Computed values

monoclinic ordered WTe₁.₅Se₀.₅ in Cm, No. 8
functional: DFT (LDA)
remark: doubtful: it includes the strain energy of another functional's geometry
energy of mixing from WSe2 and WTe2 in the P63/mmc structure: 13.72 meV/atom